First-principles data

Formula & Space group & System & Theory & Remark & Result \\
\hline
Si(111), with one H on each top Si atom, then modified (H replaced by F: 2.6 per nm²) & - & recoil ejection of F from the surface, kick along the outward normal to the F atom, which has 1 F-Si bond to the surface and is outermost, 1.15 nm² cell at 0 K & r²SCAN+rVV10 on r²SCAN geometries & the same calculation in r2SCAN missed its lab check on differences between elements' cohesive energies & frozen-atom removal energy (to take neutral F far away with every atom frozen) 5.85 eV \\
the reaction POF3* → PF2O* + F* on Mo(110) & - & - & optB88-vdW//rev-vdW-DF2 & the same calculation in rev-vdW-DF2 missed its lab check; the top lies below the separated reactants or products & activation barrier from the adsorbed reactant -0.02 eV; energy of the transition state relative to the gas-phase reactant -1.80 eV \\
Bi3 Cu1 Zr5 & #193 & r²SCAN geometry & LAK + Boltzmann transport with a constant mean free path & not checked against measurements & transverse orbital magnetoresistance Δρ/ρ (averaged over three axes, with field times mean free path at 100 T nm) 3.1 %; transverse orbital magnetoresistance Δρ/ρ (averaged over three axes, with field times mean free path at 1000 T nm) 60 %; longitudinal orbital magnetoresistance Δρ/ρ (averaged over three axes, with field times mean free path at 100 T nm) 1.5 %; longitudinal orbital magnetoresistance Δρ/ρ (averaged over three axes, with field times mean free path at 1000 T nm) 20 % \\
amorphous HfO2 with 6.7 OH/nm² & - & reaction O-H* + Hf(MeCp)2Me(OMe) → O-Hf(MeCp)2(OMe)* + CH4 (Hf(MeCp)2Me(OMe) = methoxo(methyl)bis(methylcyclopentadienyl)hafnium) at a full inhibitor layer of (dimethylamino)trimethylsilane (bound by SiMe3(NMe2) + H* → SiC3H9* + C2H7N; 2.5 per nm²), 1.19 nm² periodic slab, gas held at 10 Pa & transition-state theory on r²SCAN+rVV10 & not checked against measurements; a spectator ligand has slipped on or left its metal; a surface atom is drawn up, over an unknown barrier; one patch of a glass that a learned potential made; with estimated vibrations & log10 of the net rate per site in s⁻¹, ignoring competing reactions (150 °C) -27.3; log10 of the net rate per site in s⁻¹, ignoring competing reactions (250 °C) -23.0; log10 of the net rate per site in s⁻¹, ignoring competing reactions (350 °C) -20.1 \\
the gas-phase dissociation SeOF2 → SeF2 + O & - & - & ωB97M-V//ωB97X-D3(BJ) & not checked against measurements & bond dissociation energy at 0 K 4.40 eV \\
nickel monoaluminide (NiAl) & #221 & off-stoichiometric, +0.2 at.% Al & RPBE + transition-state theory with r²SCAN vibrations & the same calculation in r2SCAN missed its lab check on diffusion in compounds; a lower path may exist & Arrhenius activation energy at 300 °C of the net-transport (not tracer) diffusivity of Ni 2.42 eV; log10 of the net-transport (not tracer) diffusivity of Ni in cm²/s at 100 °C -34.8; log10 of the net-transport (not tracer) diffusivity of Ni in cm²/s at 300 °C -23.4; log10 of the net-transport (not tracer) diffusivity of Ni in cm²/s at 400 °C -20.2 \\
baddeleyite (zirconium(IV) oxide) & - & missing O atom, charge -1, spin 1/2, on the O site with 4 Zr at a mean 2.21 Å, about C1 symmetry, nucleus: Zr with 7 O at 2.05 to 2.29 Å, 5.81 Å from the atom with the most spin & HSE06 & hardly checked against measurements for such a metal; much of the isotropic part may be the PAW potential's error; the isotropic part is numerically unsure by about 3 MHz; the orbital term is left out, and may be large; the isotropic part lacks core polarization & isotropic ⁹¹Zr hyperfine coupling a -10.1 MHz \\
the reaction RhCl(CO)2* → RhCl(CO)* + CO* on Rh(111) precovered with 9.9 O per nm² & - & 1.01 nm² cell & harmonic transition-state theory on r²SCAN+rVV10//rev-vdW-DF2 & the same calculation in rev-vdW-DF2 missed its lab check on clean surfaces' barriers; the layer rearranges into a higher form than its reference, and a lower one may exist; the search may have missed a lower arrangement of the layer; the barrier may be far too high, as the top wasn't joined to the reactant; no saddle, as the path falls straight to the products; the slab's lower magnetic state isn't used; may be too fast, as any rise to the separated fragments isn't counted & log10 of the forward rate constant in s⁻¹ (200 °C) 2.8; log10 of the forward rate constant in s⁻¹ (300 °C) 4.4; log10 of the forward rate constant in s⁻¹ (400 °C) 5.6; log10 of the reaction probability per collision from the gas (300 °C, if the layer doesn't block it) 0.0 \\
C11b tungsten silicide & - & - & RPBE + Boltzmann transport with electron-phonon scattering & the same calculation in r2SCAN missed its lab check & phonon-limited resistivity at 295 K (along a) 14.4 μΩ cm; phonon-limited resistivity at 295 K (along c) 9.48 μΩ cm; phonon-limited resistivity at 295 K (from the conductivity's mean over directions) 12.3 μΩ cm; electron mean free path at 295 K, as ρλ over the phonon-limited resistivity 39.6 nm \\
β-trisilicon tetranitride & - & P dopant on a Si site next to a P dopant on a Si site, charge -1, spin 1/2, about C1 symmetry, nucleus: Si with 4 N at 1.72 to 1.74 Å, 2.59 Å from the atom with the most spin & HSE06 & this charge is never the stable one & net spin on the atom (in its Voronoi cell) 0.042 electrons; net s spin on the atom (in its PAW sphere) 0.001 electrons; net p spin on the atom (in its PAW sphere) 0.004 electrons; net d spin on the atom (in its PAW sphere) 0.011 electrons \\
layered hexagonal (held flat) AlN with In on 4.17% of the cation sites & - & stress-free, one quasi-random Al46In2N48 cell & LDA & not checked against measurements & energy relative to the wurtzite phase 212.1 meV per formula unit \\
Al self-diffusion along the Σ11 (113)[1-10] symmetric tilt grain boundary in fcc Al & - & - & r²SCAN & this method missed its lab check; may depend on the cell's width & migration barrier of the Al self-interstitial (along [1-10]) 0.11 eV \\
Ta(CH3C(CH2)CH3)Cl4 adsorbed on the Al-terminated Al3Ta(110) surface & - & - & optB88-vdW//rev-vdW-DF2 & the same calculation in rev-vdW-DF2 missed its lab check; some starts fell apart, so it may be short-lived & formation energy (against Ta(s), CH4(g), HCl(g) and H2(g)) -2.42 eV \\
amorphous In-Ga-Zn oxide (In:Ga:Zn = 4:1:1) & - & In atom (bonded to 5 O; 2.76 Å from the defect) at interstitial H (charge +1; as a hydroxyl; nearest metals In at 2.3 Å, In at 2.6 Å, Zn at 2.6 Å, In at 2.6 Å and In at 2.8 Å) & r²SCAN & not checked against measurements; a learned potential made the glass; without the cell's charged background, about 0.2 eV higher per unit of positive charge; with the core hole its sign may differ & initial-state In 1s binding-energy shift (relative to its element's mean in the defect-free film) -0.15 eV; initial-state In 1s binding-energy shift (relative to the same atom without the defect) 0.12 eV \\
the gas-phase reaction WF6 + Si(NH2)3 → WF5 + SiF(NH2)3 & - & second reactant: a molecular model of a K centre, which is a threefold Si with an unpaired electron; surface modeled: silicon nitride & PW6B95-D3(BJ)//ωB97X-D3(BJ) & not checked against measurements; the pair has a much lower bound form, so the molecule may stay on the site instead; strong spin-orbit coupling is left out & reaction enthalpy at 298 K -183.7 kJ/mol \\
one F atom replacing one O atom in a-InGaZnO4 at a reduced density of 5.24 g/cm³ & - & O site originally coordinated by two Ga (1.80, 1.87 Å) and one Zn (1.95 Å), Fermi level at the CBM, referenced to ½F2 and ½O2 & HSE06 & a learned potential made the glass; not checked against measurements; one site in one model; the ion has left its site, so it's more like an interstitial near a neutral vacancy & formation energy (charge -1) 0.32 eV \\
α-cristobalite SiO2(101) slab terminated by 2.4 Me3SiO and 2.4 OH groups per nm² of surface & - & surface Si atom (bonded to O and 2 C, and to O of the adsorbate; 1.3 Å below the adsorbate-free surface's top heavy atom) beside reacted HCOOH (turned into C2H5O2 (with CH3 from the slab, on Si)), areal coverage of 0.61 per square nanometer & PBEsol ΔSCF on r²SCAN+rVV10 geometries & its lab check passed, but had no case like this; one of several forms of this termination; other products may be lower & core-level Si 2p3/2 binding energy (from the vacuum level of the adsorbate-free surface, calibrated to one measured line) 106.44 eV; core-level Si 2p3/2 binding-energy shift (relative to the substrate's own line) -1.15 eV \\
gas-phase dissociative ionization e⁻ + HfCl3(NEt2) → HfCl3 + NEt2⁺ (rearranged) + 2 e⁻ & - & - & PBE0-D3(BJ)//ωB97X-D3(BJ) & not checked against measurements & thermochemical threshold energy at 0 K 9.28 eV \\
gas-phase dissociative ionization e⁻ + Co(MeCp)H → Co(MeCp) + H⁺ + 2 e⁻ & - & - & PBE0-D3(BJ)//ωB97X-D3(BJ) & not checked against measurements & thermochemical threshold energy at 0 K 16.64 eV \\
the gas-phase ion-pair formation e⁻ + CFClBr2 → CClBr2⁺ + F⁻ + e⁻ & - & - & B2GP-PLYP-D3(BJ)//ωB97X-D3(BJ) & not checked against measurements & thermochemical threshold energy at 0 K 8.81 eV \\
β-phase Ga2O3(010) surface after hydroxylation, with areal densities of 5.8 nm⁻² for terminal OH and 5.8 nm⁻² for bridging OH & - & reaction O-H* + MgCp2 → O-Mg(C5H5)* + CpH (first ligand exchange), 1.37 nm² surface cell & r²SCAN+rVV10 & this method missed its lab check on barriers; a higher saddle may lie on the way & activation barrier (from the adsorbed state) 0.25 eV; transition-state energy (relative to the separated reactants) -1.43 eV; reverse barrier (from the adsorbed products) 0.61 eV; overall barrier (largest rise from any state to a later one, desorption included) 0.75 eV \\
initially bare Ru(0001), after adsorbing 1.3 Cl per nm² & - & removal of one surface atom as Ru(g), 0.76 nm² cell & RPBE//r²SCAN+rVV10 & not checked against measurements; an upper bound & removal energy (at the easiest site found, with any ligands taken from the surface) 7.31 eV \\
ruthenium monoaluminide (RuAl) & #221 & Ti_Al at the (112) APB, fault vector 1/2[11-1], slid laterally off the ideal configuration & r²SCAN & - & Bader charge of Ti (on the site nearest the fault plane) 1.34 e; distance from Ti to its nearest atom (on the site nearest the fault plane) 2.501 Å; Bader charge of Ti (far from the fault) 1.50 e; distance from Ti to its nearest atom (far from the fault) 2.603 Å; relaxation volume (far from the fault) 2.4 Å³ \\
α-PbO2-type TiO2 with 4 Ga for Ti and 2 O vacancies in 8 formula units & - & lowest in energy of the arrangements tried, cell shape and volume relaxed & LDA & the same calculation in r2SCAN+rVV10 missed its lab check; the rutile cell is probably only metastable; the α-PbO2-type cell is probably only metastable; the α-PbO2-type cell is partly reconstructed; these methods wrongly put other TiO2 phases below rutile; the α-PbO2-type cell's phonons weren't tested & energy relative to the rutile phase -216.1 meV per formula unit \\